DFT results

Within rev-vdW-DF2, the formation of cyclo[CCHCHCHCHCH]* and OH* from C6H6* and O* on the (10-15) surface of ruthenium (remark: not checked against measurements) is found to have a reaction energy with each species adsorbed separately of 0.14 eV.
splitting of CH3NH* into co-products CH3* and NH* on the (111) face of rhodium was studied in rev-vdW-DF2 (remark: not checked against measurements), where its reaction energy with each species adsorbed separately equals -0.25 eV.
The reaction Mo(MeCp)(CO)2(NO) → Mo(MeCp)(CO)(NO)* + CO* (Mo(MeCp)(CO)2(NO) = dicarbonyl(methylcyclopentadienyl)(nitrosyl)molybdenum) at a full inhibitor layer of butanethiol (bound by BuSH → C4H9* + S* + ½ H2; 2.7 per nm²) on clean W(110) surface (supercell area of 1.48 nm²) was studied in rev-vdW-DF2//r²SCAN+rVV10 (remark: not checked against measurements; other bonds change too; the inhibitors move aside, over an unknown barrier), where its reaction energy with the products still adsorbed, referenced to the separated reactants equals -5.82 eV.
Within optB88-vdW//rev-vdW-DF2, cyclo[C(CHCH)CHCHCHCHCH]* → cyclo[C(CCH)CHCHCHCHCH]* + H* on Mo(110) (remark: not checked against measurements) is found to have a reaction energy with each species adsorbed separately of -0.57 eV.
The reaction [C2H5O]* + MoO2Cl2 → Cl* + [C2H5O]MoO2Cl at a full inhibitor layer of ethanol (bound by EtOH + OH* → C2H5O* + H2O; 5.4 per nm²) on a-Al2O3 slab with 7.2 surface OH per nm² (supercell area of 1.11 nm²) was studied in rev-vdW-DF2//r²SCAN+rVV10 (remark: not checked against measurements; one patch of a glass that a learned potential made; the separated products may be too high; the slab has a lower form), where its ΔE, separated reactants → separated products equals -0.07 eV.
Within rev-vdW-DF2, the elementary step AlH(CH3)2Cl* + RuCl(CO)3* → Al(CH3)2Cl* + RuHCl(CO)3* on Al-terminated RuAl(100) (remark: this method puts whole depositions too far uphill) is found to have a reaction energy with each species adsorbed separately of 0.41 eV.
Within rev-vdW-DF2, NO* dissociation to N* and O* on δ-Ni2Si(100) with Ni termination (indexed with b < a < c) (remark: not checked against measurements) is found to have a reaction energy with each species adsorbed separately of -1.40 eV.
the elementary step CH3OH* + * → CH3* + OH* on Si-terminated NbSi2(10-12) was studied in r²SCAN+rVV10//rev-vdW-DF2 (remark: not checked against measurements), where its reaction energy with each species adsorbed separately equals -2.15 eV.
Within rev-vdW-DF2, scission of SiHCl2* into SiHCl* and Cl* on the (011) face of IrSi terminated by Si (axes b < a < c) (remark: not checked against measurements) is found to have a reaction energy with each species adsorbed separately of -0.38 eV.
Within HSE06-D3(BJ)//r²SCAN+rVV10, the reaction O-H* + HfCp(NMe2)3 → O-Hf(C5H5)(NMe2)2* + HNMe2 (HfCp(NMe2)3 = (cyclopentadienyl)tris(dimethylamido)hafnium) at a full inhibitor layer of trichloro(propyl)silane (bound by Si(nPr)Cl3 + H* → SiC3H7Cl2* + HCl; 2.5 per nm²), less one molecule per cell, on a-HfO2 slab with 6.7 surface OH per nm² (supercell area of 1.19 nm²) (remark: not checked against measurements; a surface atom is drawn up, over an unknown barrier; one patch of a glass that a learned potential made) is found to have a reaction energy with the products still adsorbed, referenced to the separated reactants of -0.65 eV and a ΔE, separated reactants → separated products of -0.20 eV.
Within optB88-vdW//r²SCAN+rVV10, the reaction HfCp(NMe2)3 → C11H22HfN3* + H* (by C-H scission; HfCp(NMe2)3 = (cyclopentadienyl)tris(dimethylamido)hafnium) at a full inhibitor layer of pivalic acid (bound by tBuCOOH → C5H9O2* + ½ H2; 3.4 per nm²) on clean Cu(111) surface (supercell area of 1.48 nm²) (remark: not checked against measurements; a product has no bond to the surface, and might desorb; the inhibitors move aside, over an unknown barrier) is found to have a reaction energy with the products still adsorbed, referenced to the separated reactants of 0.23 eV.
Within r²SCAN+rVV10, the reaction Mo(CO)6 → Mo(CO)5* + CO on a-Ta2O5 slab with 4.7 surface OH per nm² (supercell area of 1.27 nm²) (remark: not checked against measurements; one patch of a glass that a learned potential made; the slab has a lower form) is found to have a reaction energy with the products still adsorbed, referenced to the separated reactants of -0.25 eV, a ΔE, separated reactants → separated products of 0.06 eV and a desorption energy of the gaseous by-product of 0.30 eV.
Within RPBE//rev-vdW-DF2, Al(N(CH3)2)Cl* → Al(N(CH3)2)* + Cl* on the Al-terminated γ-TiAl(110) surface (remark: this method puts whole depositions too far uphill) is found to have a reaction energy with each species adsorbed separately of 0.84 eV.
the reaction Al(MeCp)(CH3)* → Al(CH3)* + (MeCp)* on Al/Sc-terminated Al3Sc(111) was studied in RPBE//rev-vdW-DF2 (remark: this method puts whole depositions too far uphill), where its reaction energy with each species adsorbed separately equals -0.92 eV.
The reaction aniline → NHPh* + H* (by N-H scission, opening one of the surface's Si-N bonds) on β-phase Si3N4 (0001) facet with areal densities [Si-H] = 6.0 nm⁻² and [NH] = 6.0 nm⁻² (supercell area of 1.50 nm²) was studied in HSE06-D3(BJ)//r²SCAN+rVV10 (remark: not checked against measurements), where its reaction energy with the products still adsorbed, referenced to the separated reactants equals 0.97 eV.
Within r²SCAN+rVV10, the reaction O-H* + HfCp(NMe2)3 → O-Hf(C5H5)(NMe2)2* + HNMe2 (HfCp(NMe2)3 = (cyclopentadienyl)tris(dimethylamido)hafnium) at a full inhibitor layer of HCOOH (bound by HCOOH + OH* → CHO2* + H2O; 4.1 per nm²), less one molecule per cell, on a-SiO2 slab with 4.1 surface OH per nm² (supercell area of 1.45 nm²) (remark: not checked against measurements; one patch of a glass that a learned potential made; other bonds change too; the slab has a lower form) is found to have a reaction energy with the products still adsorbed, referenced to the separated reactants of -1.88 eV and a ΔE, separated reactants → separated products of -1.45 eV.
the reaction IrO(cod)* → Ir(cod)* + O* on Ir(211) (cod: 1,5-cyclooctadiene) was studied in optB88-vdW//rev-vdW-DF2 (remark: this method puts whole depositions too far uphill), where its reaction energy with each species adsorbed separately equals -0.75 eV.
Within RPBE//rev-vdW-DF2, the reaction Ir(Cp)* → Ir(cyclo[CCHCHCHCH])* + H* on Al/Ir-terminated IrAl(110) (remark: this method puts whole depositions too far uphill) is found to have a reaction energy with each species adsorbed separately of 0.43 eV.
the surface reaction Al(CH3)Cl_ads → AlCl_ads + CH3_ads at the Al/Co-terminated (110) surface of CoAl was studied in optB88-vdW//rev-vdW-DF2 (remark: this method puts whole depositions too far uphill), where its reaction energy with each species adsorbed separately equals -0.17 eV.
Within optB88-vdW//rev-vdW-DF2, the surface reaction CHNC_ads → CH_ads + CN_ads at the Co/Si-terminated (100) surface of CoSi (remark: not checked against measurements) is found to have a reaction energy with each species adsorbed separately of -0.12 eV.
Within RPBE//rev-vdW-DF2, the reaction C2H2* → 2 CH* on Si-terminated C49-TiSi2(021) (axes a < c < b) (remark: not checked against measurements) is found to have a reaction energy with each species adsorbed separately of -0.67 eV.
The reaction O-H* + MoOCl4 → O-MoOCl3* + HCl on model Ru native oxide: disordered RuO2 overlayer on Ru(0001), 3.8 OH per nm² (supercell area of 1.57 nm²) was studied in optB88-vdW//r²SCAN+rVV10 (remark: not checked against measurements; its electronic state is in doubt; one patch of a glass that a learned potential made; other bonds change too), where its reaction energy with the products still adsorbed, referenced to the separated reactants equals -1.72 eV, its ΔE, separated reactants → separated products equals -1.20 eV and its desorption energy of the gaseous by-product equals 0.52 eV.
N(CH3)2* → CH3NCH2* + H* on Si-terminated HfSi(210) (b < c < a) was studied in rev-vdW-DF2 (remark: not checked against measurements), where its reaction energy with each species adsorbed separately equals 0.18 eV.
The reaction H* + H* → H2(g) (recombinative desorption) at neighbouring atoms of two dimers in one row (Si-H and Si-H) on Si(001)-(2×1):H with one Sb atom at the nearest non-bonded equivalent top-layer site to the reaction site (no H bonded to Sb, surface unit cell of 2.36 nm²) was studied in rev-vdW-DF2//r²SCAN+rVV10 (remark: not checked against measurements), where its ΔE to the non-interacting products (reaction energy) equals 2.24 eV, its reaction energy ΔE before by-product desorption, products adsorbed equals 2.16 eV and its desorption energy of the gaseous product equals 0.09 eV.